First-principles data

Task: estimate the DFT-r2SCAN result for AuMg$_8$Zn$_2$ (C2/m).
Answer: interband ε2 (3 eV) 5.8 and interband ε2 (5 eV) 1.3